Relaxed structures from a DFT study of the reaction Ga-O-H* + SiH(NMe2)3 → Ga-O-SiH(NMe2)2* + HNMe2 (next cycle's ligand exchange; following O-H* + GaMe3 → O-GaMe2* + CH4 and then O-GaMe2* + H2O → O-GaMe(OH)* + CH4 and then O-GaMe(OH)* + H2O → O-Ga(OH)2* + CH4; the grafted Ga is bonded to one O and one OH of the surface) on α-cristobalite SiO2(101) with 4.9 single silanols per nm²

They can include metastable forms, forms that only their symmetry keeps from distorting, and reference structures, such as a clean host or a free molecule. Many lattices were held, and may come from another functional. Learned potentials proposed many of the starting structures, and made any amorphous part.

A slab (6 C, 1 Ga, 36 H, 3 N, 66 O and 33 Si atoms), relaxed in r2SCAN+rVV10 with the first 40 atoms held:
145
Lattice="12.8567 0 0 -2.0524 12.6918 0 0 0 27.5" pbc="T T F"
H 7.08 2.814 6
H 3.353 5.987 6
H -0.375 9.16 6
H 8.755 12.333 6
H 1.73 0.184 6.474
H 10.859 3.357 6.474
H 7.132 6.53 6.474
H 3.405 9.703 6.474
O 5.86 1.102 7.332
O 2.133 4.275 7.332
O 11.262 7.448 7.332
O 7.535 10.621 7.332
Si 6.589 2.542 7.355
Si 2.862 5.715 7.355
Si -0.866 8.888 7.355
Si 8.264 12.061 7.355
Si 2.254 0.294 7.843
O 9.266 0.518 7.774
Si 11.383 3.467 7.843
O 5.539 3.691 7.774
Si 7.656 6.64 7.843
O 1.812 6.864 7.774
Si 3.929 9.813 7.843
O 10.942 10.037 7.774
O 0 2.816 7.898
O 9.129 5.989 7.898
O 5.402 9.162 7.898
O 1.675 12.335 7.898
Si 5.232 0.017 8.345
O 2.383 1.84 8.29
Si 1.505 3.19 8.345
O 11.512 5.013 8.29
Si 10.634 6.363 8.345
O 7.785 8.186 8.29
Si 6.907 9.536 8.345
O 4.058 11.358 8.29
O 7.806 2.577 8.414
O 4.078 5.75 8.414
O 0.351 8.923 8.414
O 9.48 12.096 8.414
Si 9.11 1.721 8.849
Si 1.647 8.065 8.843
Si 10.773 11.239 8.839
O 10.409 2.681 8.865
Si 5.377 4.89 8.858
O 6.681 5.846 8.868
O 2.955 9.014 8.871
O -0.772 12.184 8.871
O 5.294 0.664 9.827
O 1.57 3.823 9.828
O 10.678 6.994 9.833
O 6.903 10.137 9.853
O 8.971 1.126 10.343
O 1.407 7.46 10.322
O 10.483 10.656 10.315
O 5.182 4.312 10.357
O 1.926 11.547 11.127
O 0.205 2.053 11.196
O 9.274 5.288 11.237
Si 4.69 0.305 11.282
Si 0.96 3.482 11.276
Si 10.059 6.7 11.29
O 5.604 8.424 11.364
Si 6.364 9.856 11.352
O 3.618 1.438 11.708
O -0.095 4.643 11.668
O 9.049 7.883 11.7
O -0.246 10.121 11.731
Si 1.98 7.612 11.822
Si -1.71 10.791 11.777
O 5.341 11.018 11.814
Si 9.5 1.333 11.86
Si 5.708 4.436 11.885
O 3.452 6.971 11.926
O 7.197 3.827 12.031
O 10.97 0.7 12.095
O 9.625 2.898 12.24
Si 1.245 10.544 12.205
O -1.556 12.333 12.23
Si 12.528 1.026 12.338
Si 8.724 4.234 12.343
O 2.095 9.158 12.273
O 5.851 0.319 12.406
O 2.121 3.48 12.399
O 5.803 5.98 12.358
O 11.246 6.672 12.395
Si 4.956 7.353 12.398
O 7.593 9.896 12.404
O 8.452 0.587 12.82
Si 3.424 2.606 12.816
O 4.714 3.586 12.84
Si -0.295 5.811 12.761
O 0.979 6.81 12.824
Si 8.906 9.052 12.815
O 10.215 10.003 12.838
Si 5.159 12.248 12.86
O 1.197 11.273 13.62
O -0.081 1.706 13.805
O 8.825 4.886 13.831
O 5.018 7.909 13.918
H 0.846 1.708 14.097
H 9.715 5.071 14.156
O -0.557 5.158 14.236
H 4.451 8.667 14.174
O 3.045 2.012 14.277
H -0.367 4.213 14.304
O 8.8 8.454 14.321
O 5.051 11.796 14.404
H 8.065 7.852 14.479
H -0.725 9.766 14.533
H 0.531 8.524 14.601
H 3.562 1.311 14.725
H 4.668 10.938 14.675
O 3.458 9.813 15.127
C -0.16 9.116 15.201
Ga 2.041 10.985 15.181
H 3.014 6.65 15.322
H 1.266 6.842 15.479
H -0.87 8.457 15.714
H 3.27 9.109 15.785
H 5.265 0.144 15.938
H -0.672 11.625 15.911
O 2.269 12.632 15.918
C 2.191 6.736 16.041
N 0.589 9.95 16.191
H 2.137 5.797 16.608
C -0.351 10.977 16.731
N 2.432 7.876 16.937
H 4.458 7.371 17.166
H -1.234 10.495 17.161
H -0.116 6.471 17.319
H 0.155 11.588 17.481
Si 1.245 8.95 17.563
H 11.173 7.097 17.848
C 3.594 7.61 17.796
C -0.633 6.968 18.142
H 3.841 8.488 18.396
H 1.921 9.959 18.402
H 3.416 6.76 18.469
N -0.012 8.244 18.46
H -0.607 6.299 19.012
H 11.138 9.187 19.295
C -0.677 8.945 19.545
H -0.157 9.878 19.776
H -0.685 8.328 20.453

A slab (6 C, 1 Ga, 36 H, 3 N, 66 O and 33 Si atoms), relaxed in r2SCAN+rVV10 with the first 40 atoms held:
145
Lattice="12.8567 0 0 -2.0524 12.6918 0 0 0 27.5" pbc="T T F"
H 7.08 2.814 6
H 3.353 5.987 6
H -0.375 9.16 6
H 8.755 12.333 6
H 1.73 0.184 6.474
H 10.859 3.357 6.474
H 7.132 6.53 6.474
H 3.405 9.703 6.474
O 5.86 1.102 7.332
O 2.133 4.275 7.332
O 11.262 7.448 7.332
O 7.535 10.621 7.332
Si 6.589 2.542 7.355
Si 2.862 5.715 7.355
Si -0.866 8.888 7.355
Si 8.264 12.061 7.355
Si 2.254 0.294 7.843
O 9.266 0.518 7.774
Si 11.383 3.467 7.843
O 5.539 3.691 7.774
Si 7.656 6.64 7.843
O 1.812 6.864 7.774
Si 3.929 9.813 7.843
O 10.942 10.037 7.774
O 0 2.816 7.898
O 9.129 5.989 7.898
O 5.402 9.162 7.898
O 1.675 12.335 7.898
Si 5.232 0.017 8.345
O 2.383 1.84 8.29
Si 1.505 3.19 8.345
O 11.512 5.013 8.29
Si 10.634 6.363 8.345
O 7.785 8.186 8.29
Si 6.907 9.536 8.345
O 4.058 11.358 8.29
O 7.806 2.577 8.414
O 4.078 5.75 8.414
O 0.351 8.923 8.414
O 9.48 12.096 8.414
Si 1.643 8.065 8.843
Si 10.773 11.238 8.845
Si 9.11 1.721 8.851
O 10.41 2.678 8.866
Si 5.377 4.892 8.858
O 6.682 5.846 8.869
O 2.956 9.01 8.873
O -0.772 12.184 8.87
O 5.286 0.647 9.835
O 1.572 3.815 9.831
O 10.693 6.991 9.83
O 6.923 10.149 9.847
O 1.373 7.464 10.318
O 10.485 10.661 10.323
O 8.953 1.146 10.353
O 5.181 4.335 10.365
O 0.206 2.041 11.197
O 9.293 5.256 11.211
O 1.883 11.551 11.152
Si 4.674 0.296 11.289
Si 0.957 3.473 11.277
Si 10.066 6.678 11.278
O 5.586 8.413 11.276
Si 6.364 9.837 11.331
O 3.633 1.457 11.712
O -0.099 4.637 11.659
O 9.035 7.849 11.667
Si 1.945 7.614 11.816
O -0.278 10.111 11.776
Si -1.742 10.782 11.805
O 5.329 10.987 11.796
Si 9.474 1.327 11.876
Si 5.69 4.471 11.898
O 3.421 6.968 11.888
O 10.951 0.712 12.093
O 7.182 3.878 12.06
Si 1.214 10.541 12.237
Si 12.511 1.028 12.344
O 9.578 2.885 12.299
Si 8.72 4.25 12.349
Si 4.918 7.388 12.336
O 2.075 9.157 12.273
O -1.59 12.325 12.263
O 5.839 0.285 12.412
O 2.114 3.481 12.405
O 5.766 6.015 12.386
O 11.24 6.656 12.395
O 7.562 9.837 12.413
O 8.437 0.545 12.825
Si 3.424 2.616 12.827
Si -0.302 5.795 12.765
O 0.971 6.8 12.834
Si 8.885 8.993 12.809
O 10.159 9.989 12.837
O 4.7 3.62 12.852
Si 5.145 12.205 12.851
O 1.178 11.255 13.657
O -0.112 1.738 13.799
O 8.849 4.968 13.811
O 4.938 8.027 13.827
H 0.798 1.685 14.134
H 4.398 8.812 14.092
H 9.742 5.017 14.176
O -0.564 5.116 14.227
O 3.078 2.024 14.289
H -0.38 4.169 14.278
H 8.427 7.423 14.305
O 8.774 8.322 14.279
O 5.023 11.723 14.389
H 3.646 1.351 14.74
H 4.667 10.857 14.673
H 0.707 8.669 14.804
H 3.627 7.488 15.068
Ga 2.188 11.12 15.136
O 3.391 9.708 15.24
H -0.517 9.87 15.225
H 2.771 5.373 15.399
H 1.432 6.525 15.538
C 0.223 9.18 15.64
O 4.531 0.133 15.704
H 5.478 0.313 15.665
C 2.362 6.192 15.997
N 3.348 7.299 16.035
H 4.959 5.938 16.2
H -0.303 8.446 16.256
N 1.23 9.927 16.437
H 5.353 7.621 16.619
C 4.597 6.84 16.699
Si 2.872 9.037 16.806
H 2.175 5.84 17.009
H -0.152 11.311 17.218
H 3.951 9.772 17.516
C 0.589 10.594 17.584
H 4.38 6.632 17.747
H 0.533 7.388 17.7
H 0.087 9.873 18.233
H 1.339 11.133 18.165
N 2.336 8.289 18.34
C 1.13 7.535 18.601
H 1.349 6.534 19.012
H 0.489 8.035 19.347
H 3.993 9.031 19.398
C 3.083 8.454 19.569
H 3.373 7.483 20.004
H 2.488 8.98 20.334

A slab (6 C, 1 Ga, 36 H, 3 N, 66 O and 33 Si atoms), relaxed in r2SCAN+rVV10 with the first 40 atoms held:
145
Lattice="12.8567 0 0 -2.0524 12.6918 0 0 0 27.5" pbc="T T F"
H 7.08 2.814 6
H 3.353 5.987 6
H -0.375 9.16 6
H 8.755 12.333 6
H 1.73 0.184 6.474
H 10.859 3.357 6.474
H 7.132 6.53 6.474
H 3.405 9.703 6.474
O 5.86 1.102 7.332
O 2.133 4.275 7.332
O 11.262 7.448 7.332
O 7.535 10.621 7.332
Si 6.589 2.542 7.355
Si 2.862 5.715 7.355
Si -0.866 8.888 7.355
Si 8.264 12.061 7.355
Si 2.254 0.294 7.843
O 9.266 0.518 7.774
Si 11.383 3.467 7.843
O 5.539 3.691 7.774
Si 7.656 6.64 7.843
O 1.812 6.864 7.774
Si 3.929 9.813 7.843
O 10.942 10.037 7.774
O 0 2.816 7.898
O 9.129 5.989 7.898
O 5.402 9.162 7.898
O 1.675 12.335 7.898
Si 5.232 0.017 8.345
O 2.383 1.84 8.29
Si 1.505 3.19 8.345
O 11.512 5.013 8.29
Si 10.634 6.363 8.345
O 7.785 8.186 8.29
Si 6.907 9.536 8.345
O 4.058 11.358 8.29
O 7.806 2.577 8.414
O 4.078 5.75 8.414
O 0.351 8.923 8.414
O 9.48 12.096 8.414
Si 9.101 1.72 8.849
Si 1.645 8.062 8.85
O 10.409 2.667 8.869
Si 5.38 4.898 8.858
O 6.685 5.849 8.862
O 2.954 9.013 8.869
Si 10.779 11.241 8.856
O -0.771 12.19 8.864
O 5.245 0.646 9.835
O 1.568 3.798 9.837
O 10.663 6.997 9.828
O 6.984 10.146 9.832
O 8.848 1.149 10.342
O 1.395 7.461 10.328
O 5.201 4.389 10.381
O 10.562 10.701 10.361
O 0.112 2.106 11.218
O 9.264 5.271 11.227
O 5.504 8.444 11.205
O 1.745 11.645 11.218
Si 4.567 0.374 11.273
Si 0.908 3.516 11.282
Si 10.019 6.707 11.273
Si 6.316 9.841 11.258
O -0.12 4.727 11.588
O 8.976 7.887 11.634
O 5.285 11.06 11.551
O 3.599 1.588 11.677
Si 9.392 1.315 11.855
Si 5.664 4.579 11.925
Si 1.892 7.648 11.853
Si 11.052 10.875 11.897
O 10.857 0.674 11.985
O 3.37 7.02 12.021
O 7.143 3.971 12.147
O -0.337 10.235 12.074
O 2.03 9.209 12.233
O 9.479 2.86 12.306
O 5.762 0.339 12.387
Si 12.374 1.121 12.37
O 2.039 3.525 12.437
Si 8.702 4.277 12.384
O 5.744 6.129 12.406
O 11.181 6.707 12.396
Si 4.872 7.492 12.363
O 7.431 9.841 12.424
Si 1.207 10.604 12.359
O -1.706 12.419 12.369
Si 5.055 12.203 12.647
Si -0.364 5.827 12.749
O 8.367 0.49 12.826
Si 3.389 2.718 12.835
O 4.635 3.752 12.842
O 0.89 6.852 12.846
Si 8.787 9.012 12.79
O 10.015 10.061 12.833
O 12.455 1.943 13.748
O 4.973 8.386 13.726
O 8.931 4.975 13.841
O 1.455 11.252 13.798
H 9.851 5.029 14.141
O -0.685 5.056 14.149
H 5.09 10.462 14.1
O 4.72 11.37 14.071
H -0.439 4.116 14.164
O 8.662 8.326 14.248
O 3.183 2.085 14.297
H 8.424 7.392 14.275
H 4.263 8.452 14.39
H 8.48 11.442 14.437
H 3.838 1.501 14.729
H 12.496 1.501 14.685
Ga 2.867 11.295 14.911
H 1.666 0.36 15.125
H 10.742 2.564 15.301
H 7.377 12.535 15.291
C 7.93 11.595 15.378
H -1.616 11.801 15.379
H 7.204 10.775 15.474
H 9.014 2.299 15.558
O 3.309 9.681 15.623
O 4.798 0.232 15.676
C -1.118 12.658 15.835
H 1.343 2.575 15.967
H 2.562 9.243 16.042
C 9.958 2.569 16.06
H 10.019 9.951 16.057
N -0.058 1.012 16.153
H 5.518 0.463 16.27
H 9.843 3.596 16.433
N 8.797 11.629 16.539
C 0.606 2.212 16.69
H -0.578 12.319 16.732
H -0.134 2.994 16.876
C 9.392 10.347 16.869
Si 11.448 0.422 17.122
N 10.271 1.658 17.143
H 8.611 9.601 17.063
H 1.128 1.998 17.633
H 8.267 1.222 17.693
H 10.009 10.442 17.767
C 9.213 1.581 18.132
H 11.936 0.155 18.502
H 9.021 2.568 18.574
H 9.486 0.896 18.939

A slab (6 C, 1 Ga, 36 H, 3 N, 66 O and 33 Si atoms), relaxed in r2SCAN+rVV10 with the first 40 atoms held:
145
Lattice="12.8567 0 0 -2.0524 12.6918 0 0 0 27.5" pbc="T T F"
H 7.08 2.814 6
H 3.353 5.987 6
H -0.375 9.16 6
H 8.755 12.333 6
H 1.73 0.184 6.474
H 10.859 3.357 6.474
H 7.132 6.53 6.474
H 3.405 9.703 6.474
O 5.86 1.102 7.332
O 2.133 4.275 7.332
O 11.262 7.448 7.332
O 7.535 10.621 7.332
Si 6.589 2.542 7.355
Si 2.862 5.715 7.355
Si -0.866 8.888 7.355
Si 8.264 12.061 7.355
Si 2.254 0.294 7.843
O 9.266 0.518 7.774
Si 11.383 3.467 7.843
O 5.539 3.691 7.774
Si 7.656 6.64 7.843
O 1.812 6.864 7.774
Si 3.929 9.813 7.843
O 10.942 10.037 7.774
O 0 2.816 7.898
O 9.129 5.989 7.898
O 5.402 9.162 7.898
O 1.675 12.335 7.898
Si 5.232 0.017 8.345
O 2.383 1.84 8.29
Si 1.505 3.19 8.345
O 11.512 5.013 8.29
Si 10.634 6.363 8.345
O 7.785 8.186 8.29
Si 6.907 9.536 8.345
O 4.058 11.358 8.29
O 7.806 2.577 8.414
O 4.078 5.75 8.414
O 0.351 8.923 8.414
O 9.48 12.096 8.414
Si 1.648 8.063 8.845
Si 10.779 11.239 8.848
Si 9.107 1.72 8.851
O 10.408 2.675 8.866
Si 5.376 4.894 8.86
O 6.682 5.846 8.864
O 2.953 9.017 8.868
O -0.774 12.192 8.865
O 5.254 0.673 9.821
O 1.55 3.824 9.828
O 10.645 7 9.829
O 6.934 10.148 9.838
O 1.42 7.448 10.318
O 10.562 10.66 10.338
O 8.936 1.134 10.352
O 5.176 4.352 10.369
O 0.114 2.129 11.217
O 1.794 11.642 11.178
Si 4.583 0.387 11.259
Si 0.895 3.548 11.271
O 9.211 5.328 11.254
Si 9.995 6.745 11.281
O 5.507 8.464 11.282
Si 6.305 9.869 11.293
O -0.143 4.74 11.61
O 8.983 7.949 11.646
O 5.28 11.084 11.633
O 3.571 1.572 11.658
Si 1.938 7.645 11.835
Si -1.747 10.849 11.849
Si 9.445 1.356 11.875
Si 5.661 4.526 11.908
O 3.401 6.998 12.025
O -0.279 10.202 11.991
O 10.91 0.74 12.131
O 7.136 3.896 12.097
O 2.098 9.208 12.193
O -1.612 12.409 12.243
O 9.526 2.915 12.263
Si 1.26 10.592 12.308
O 5.773 0.399 12.371
Si 12.468 1.095 12.366
O 2.038 3.553 12.414
Si 8.672 4.286 12.379
O 5.774 6.076 12.36
O 11.171 6.736 12.393
Si 4.908 7.445 12.407
O 7.464 9.916 12.418
Si -0.368 5.872 12.744
Si 5.066 12.279 12.683
O 8.393 0.551 12.824
Si 3.361 2.702 12.811
O 4.635 3.701 12.849
O 0.898 6.879 12.812
Si 8.812 9.086 12.795
O 10.074 10.091 12.831
O 1.483 11.246 13.744
O -0.153 1.78 13.828
O 8.819 4.939 13.859
O 5.076 8.14 13.855
H 0.752 1.724 14.173
O 3.02 2.047 14.248
H 9.715 5.097 14.183
O -0.667 5.17 14.185
O 4.715 11.59 14.168
H -0.374 4.256 14.292
O 8.695 8.45 14.278
H 8.044 7.753 14.41
H 4.378 8.615 14.368
H -0.381 9.167 14.37
H 5.248 10.829 14.446
H 3.609 1.418 14.715
Ga 2.812 11.243 14.959
H 1.638 6.846 15.128
H -0.719 7.631 15.195
H 3.401 6.816 15.301
C -0.781 8.718 15.287
H 11.014 8.987 15.351
O 3.498 9.666 15.49
O 4.564 0.145 15.754
C 2.453 6.671 15.832
H 0.051 11.193 15.861
H 2.411 5.619 16.148
H 2.935 9.067 16.054
H 5.226 0.422 16.393
N -0.048 9.166 16.46
C -0.227 10.581 16.73
H 10.821 6.078 16.844
N 2.358 7.597 16.96
H -1.278 10.812 16.963
H 0.095 4.656 17.227
H 4.414 7.655 17.408
H 10.843 7.735 17.475
Si 0.773 8.097 17.503
C 11.209 6.722 17.648
H 0.384 10.893 17.58
N -0.199 6.699 17.677
C 3.46 7.43 17.9
C 0.326 5.393 18.012
H 1.41 5.427 18.134
H 3.522 6.402 18.29
H 10.786 6.361 18.597
H 3.342 8.11 18.746
H 1.083 8.885 18.727
H -0.105 5.021 18.952

A slab (6 C, 1 Ga, 36 H, 3 N, 66 O and 33 Si atoms), relaxed in r2SCAN+rVV10 with the first 40 atoms held:
145
Lattice="12.8567 0 0 -2.0524 12.6918 0 0 0 27.5" pbc="T T F"
H 7.08 2.814 6
H 3.353 5.987 6
H -0.375 9.16 6
H 8.755 12.333 6
H 1.73 0.184 6.474
H 10.859 3.357 6.474
H 7.132 6.53 6.474
H 3.405 9.703 6.474
O 5.86 1.102 7.332
O 2.133 4.275 7.332
O 11.262 7.448 7.332
O 7.535 10.621 7.332
Si 6.589 2.542 7.355
Si 2.862 5.715 7.355
Si -0.866 8.888 7.355
Si 8.264 12.061 7.355
Si 2.254 0.294 7.843
O 9.266 0.518 7.774
Si 11.383 3.467 7.843
O 5.539 3.691 7.774
Si 7.656 6.64 7.843
O 1.812 6.864 7.774
Si 3.929 9.813 7.843
O 10.942 10.037 7.774
O 0 2.816 7.898
O 9.129 5.989 7.898
O 5.402 9.162 7.898
O 1.675 12.335 7.898
Si 5.232 0.017 8.345
O 2.383 1.84 8.29
Si 1.505 3.19 8.345
O 11.512 5.013 8.29
Si 10.634 6.363 8.345
O 7.785 8.186 8.29
Si 6.907 9.536 8.345
O 4.058 11.358 8.29
O 7.806 2.577 8.414
O 4.078 5.75 8.414
O 0.351 8.923 8.414
O 9.48 12.096 8.414
Si 9.108 1.724 8.846
Si 1.651 8.063 8.848
O 10.41 2.678 8.867
Si 5.376 4.894 8.855
O 6.683 5.845 8.865
O 2.953 9.019 8.864
Si 10.78 11.234 8.855
O -0.778 12.195 8.865
O 5.242 0.704 9.8
O 1.519 3.81 9.841
O 10.671 7.007 9.821
O 6.91 10.166 9.829
O 1.465 7.444 10.327
O 10.59 10.634 10.346
O 8.934 1.166 10.354
O 5.174 4.346 10.363
Si 4.58 0.429 11.243
O 1.772 11.694 11.179
O 0.108 2.182 11.335
Si 0.904 3.596 11.318
O 9.221 5.359 11.259
Si 10.028 6.768 11.272
O 5.528 8.508 11.342
Si 6.281 9.938 11.295
O 3.563 1.618 11.632
O 9.004 7.973 11.606
O 5.265 11.147 11.627
O -0.1 4.814 11.665
Si 1.989 7.692 11.839
Si 9.435 1.368 11.875
Si 5.684 4.521 11.89
Si -1.726 10.831 11.864
O 10.893 0.731 12.128
O 7.162 3.883 12.059
O 3.446 7.039 12.079
O 2.151 9.264 12.135
O -0.252 10.218 12.057
O -1.632 12.402 12.22
O 5.783 0.481 12.324
O 9.541 2.926 12.308
O 5.826 6.075 12.326
Si 1.297 10.631 12.327
Si 12.448 1.08 12.402
O 2.075 3.598 12.433
Si 8.691 4.298 12.362
O 11.187 6.773 12.392
Si 4.966 7.447 12.445
O 7.496 10.002 12.369
Si 8.792 9.104 12.745
Si 5.031 12.307 12.737
O 8.388 0.584 12.83
Si 3.385 2.722 12.809
Si -0.319 5.966 12.792
O 0.939 6.976 12.84
O 4.676 3.708 12.858
O 10.096 10.054 12.855
O 1.578 11.258 13.762
O -0.259 1.624 13.93
O 8.931 4.912 13.86
O 5.206 8.044 13.932
H 8.735 5.848 14.001
H 0.642 1.804 14.233
O 3.069 2.053 14.249
O 8.48 8.383 14.181
O 4.769 11.709 14.201
O -0.493 5.347 14.281
H 7.529 8.284 14.344
H 4.544 8.617 14.404
H 7.836 11.37 14.412
H 11.506 4.946 14.456
H 7.716 1.901 14.634
H 3.614 1.361 14.671
H 10.332 0.336 14.877
Ga 3.042 11.297 14.855
H 6 2.156 14.98
C 7.015 2.336 15.349
C 7.98 12.051 15.251
H 5.927 12.223 15.267
H 7.184 3.42 15.37
O 3.481 9.589 15.403
H 10.926 2.829 15.466
H 2.705 9.065 15.628
O 4.674 0.031 15.914
H 6.318 10.085 15.918
H 8.752 11.662 15.915
H 9.335 3.439 15.966
N 6.692 12.162 15.997
H 5.481 0.407 16.292
C 10.277 3.029 16.329
N 7.187 1.745 16.68
C 6.365 10.871 16.672
H 11.995 0.997 16.866
H 10.764 3.789 16.954
Si 8.61 0.942 17.146
N 10.053 1.816 17.106
H 5.388 10.946 17.152
H 5.315 2.371 17.409
H 7.131 10.645 17.415
C 11.278 1.254 17.656
C 6.373 2.42 17.692
H 6.65 3.478 17.791
H 11.065 0.35 18.234
H 11.758 1.974 18.33
H 8.433 0.292 18.461
H 6.489 1.937 18.664

A slab (6 C, 1 Ga, 36 H, 3 N, 66 O and 33 Si atoms), relaxed in r2SCAN+rVV10 with the first 40 atoms held:
145
Lattice="12.8567 0 0 -2.0524 12.6918 0 0 0 27.5" pbc="T T F"
H 7.08 2.814 6
H 3.353 5.987 6
H -0.375 9.16 6
H 8.755 12.333 6
H 1.73 0.184 6.474
H 10.859 3.357 6.474
H 7.132 6.53 6.474
H 3.405 9.703 6.474
O 5.86 1.102 7.332
O 2.133 4.275 7.332
O 11.262 7.448 7.332
O 7.535 10.621 7.332
Si 6.589 2.542 7.355
Si 2.862 5.715 7.355
Si -0.866 8.888 7.355
Si 8.264 12.061 7.355
Si 2.254 0.294 7.843
O 9.266 0.518 7.774
Si 11.383 3.467 7.843
O 5.539 3.691 7.774
Si 7.656 6.64 7.843
O 1.812 6.864 7.774
Si 3.929 9.813 7.843
O 10.942 10.037 7.774
O 0 2.816 7.898
O 9.129 5.989 7.898
O 5.402 9.162 7.898
O 1.675 12.335 7.898
Si 5.232 0.017 8.345
O 2.383 1.84 8.29
Si 1.505 3.19 8.345
O 11.512 5.013 8.29
Si 10.634 6.363 8.345
O 7.785 8.186 8.29
Si 6.907 9.536 8.345
O 4.058 11.358 8.29
O 7.806 2.577 8.414
O 4.078 5.75 8.414
O 0.351 8.923 8.414
O 9.48 12.096 8.414
Si 9.11 1.72 8.85
Si 1.646 8.064 8.846
Si 10.774 11.24 8.839
O 10.409 2.68 8.864
Si 5.377 4.891 8.859
O 6.681 5.847 8.867
O 2.955 9.013 8.871
O -0.772 12.187 8.87
O 5.287 0.664 9.825
O 1.569 3.835 9.822
O 10.669 7.001 9.829
O 6.903 10.136 9.851
O 8.968 1.127 10.343
O 1.398 7.47 10.329
O 10.503 10.657 10.317
O 5.185 4.318 10.36
O 0.198 2.076 11.184
O 9.268 5.307 11.248
O 1.921 11.561 11.158
Si 4.686 0.32 11.283
Si 0.951 3.508 11.269
Si 10.053 6.72 11.29
Si 6.351 9.869 11.348
O 5.585 8.441 11.373
O 3.611 1.457 11.694
O -0.097 4.673 11.659
O 9.044 7.907 11.695
Si 1.97 7.612 11.831
O -0.241 10.135 11.777
Si -1.706 10.807 11.786
O 5.332 11.047 11.782
Si 9.497 1.342 11.86
Si 5.706 4.452 11.891
O 3.441 6.967 11.918
O 7.195 3.845 12.046
O 10.969 0.712 12.094
O 9.62 2.908 12.231
Si 1.258 10.546 12.236
O -1.553 12.355 12.226
Si 12.527 1.047 12.325
O 2.104 9.159 12.284
O 5.852 0.354 12.398
O 2.115 3.502 12.389
Si 8.725 4.247 12.353
O 5.798 5.997 12.358
O 11.245 6.705 12.388
Si 4.936 7.363 12.401
O 7.576 9.914 12.405
O 8.456 0.592 12.826
Si 3.416 2.625 12.801
O 4.709 3.598 12.841
Si -0.31 5.83 12.767
O 0.97 6.823 12.841
Si 8.894 9.074 12.812
O 10.196 10.035 12.838
Si 5.153 12.264 12.844
O 1.248 11.257 13.661
O -0.08 1.732 13.791
O 8.84 4.889 13.842
O 4.982 7.919 13.921
H 0.853 1.755 14.064
H 9.733 5.051 14.173
O -0.62 5.158 14.221
H 4.339 8.591 14.212
O 3.019 2.016 14.255
H -0.367 4.232 14.317
O 8.795 8.481 14.32
H -0.063 8.913 14.391
O 5.034 11.777 14.377
H 8.09 7.848 14.486
H 4.51 10.979 14.598
H 3.514 1.3 14.696
H -0.964 10.393 14.778
C -0.539 9.482 15.192
O 3.388 9.841 15.23
Ga 1.897 10.951 15.301
H 10.332 12.318 15.361
H -1.336 8.872 15.628
H 5.166 0.125 15.939
H 1.511 7.996 15.895
O 2.172 12.607 16.011
H 3.763 9.625 16.091
H 1.461 1.174 16.185
N 0.484 9.822 16.242
H 9.917 10.944 16.403
C 10.296 11.969 16.399
C 1.057 8.533 16.73
H 9.58 12.602 16.939
N -1.249 12.039 17.033
C 1.321 0.701 17.162
H 0.258 7.917 17.154
H 1.808 8.713 17.499
Si -0.432 10.668 17.579
H 2.294 0.69 17.657
H 0.625 1.32 17.745
H -1.448 9.65 17.938
H 2.525 10.732 17.927
N 0.648 10.951 18.859
C 2.086 11.104 18.854
H 2.387 12.157 18.941
H 2.531 10.546 19.689
H -1.036 11.25 20.088
C 0.046 11.409 20.102
H 0.226 12.481 20.27
H 0.457 10.856 20.957
